Calculated properties

[MS0] TiSeTe (P2₁/m), using the HfSeTe cell parameters: mean density of states in a window of roughly ±0.2 eV centred on EF = 0.255 states/eV per atom